DFT results

Task: estimate the hybrid DFT (HSE06) result for the (010) surface of ZrVS4 (Pc) (6.0 Å film).
Answer: ionisation energy 6.96 eV

Task: estimate the MS1 result for the (100) facet of Mg<sub>3</sub>Hg<sub>2</sub>Se<sub>5</sub> (I-4m2) (8.5 Å film).
Answer: ionisation energy 5.58 eV

Q: What does DFT (r2SCAN) give for the (11-20) facet of InAlSbAs (P3m1) (13.0 Å film)?
A: The ionisation energy is 5.14 eV.

Q: What does SOGGA give for the (11-20) facet of InGa<sub>3</sub>AsSb<sub>3</sub> (R3m) (10.8 Å film)?
A: The ionisation energy is 4.57 eV.

Task: estimate the DFT (r2SCAN) result for the (001) facet of Ti<sub>8</sub>Zn (I4/mmm) (3.9 Å film).
Answer: ionisation energy 3.66 eV

Task: estimate the HLE17 result for a 2D form of YAsS<sub>4</sub> (P-1) (2 layers).
Answer: ionisation energy 8.15 eV

Task: estimate the DFT (LDA) result for a Br substitutional on I in a sheet of CaTlTeI (1 in 9) (remark: doubtful).
Answer: ionisation energy 6.31 eV

Q: What does rev-vdW-DF2 give for the (110) facet of BaSrTe<sub>2</sub> (P4/mmm) (13.6 Å film)?
A: The ionisation energy is 4.54 eV.